formula, case, functional, remark, "energy of the final state relative to the neutral dangling bond alone, H2 in the gas and an electron at the conduction edge of Si0.75Ge0.25 [eV]"
SiO2/Si0.75Ge0.25(001) strained to Si, "Si dangling bond (backed by two Si and one Ge, a model of the Pb1 centre) near the interface, 1.0 Å into the Si0.75Ge0.25 from interface 1, total charge -1, reaction: Si-H + H in a bond of the channel → bare Si + H2", HSE06 hybrid DFT, one path at one site in one model; the bonds that change differ from those named; the products have a lower arrangement; this method missed its lab check, 0.07